Calculated properties

Ti2PtSSe5 [P3m1], under an applied pressure of 4 GPa by rVV10 => lowest ω_opt(Γ) (< 0 if imaginary) 36.50 cm^-1
ordered Ta0.5Nb0.5OBr2I [Cm], +1.6% uniaxial deformation along [001], cell otherwise fixed by rVV10 => lowest ω_opt(Γ) (< 0 if imaginary) -89.72 cm^-1
Au2ZnSiTe4 [I-42m] by PBEsol => lowest ω_opt(Γ) (< 0 if imaginary) 23.52 cm^-1
Sr2Pd3In [R-3m] by optB88-vdW => lowest ω_opt(Γ) (< 0 if imaginary) 55.97 cm^-1